[r2SCAN+SOC] monoclinic HgBF4 in C2/m: valence spin splitting = 0.00 meV, valence spin splitting coefficient α = 0.00 eV Å, conduction spin splitting = 0.00 meV, conduction spin splitting coefficient α = 0.00 eV Å
[r2SCAN+SOC] monoclinic Pb2CdO2I2 in C2/m: valence spin splitting = 0.00 meV, valence spin splitting coefficient α = 0.00 eV Å, conduction spin splitting = 0.00 meV, conduction spin splitting coefficient α = 0.00 eV Å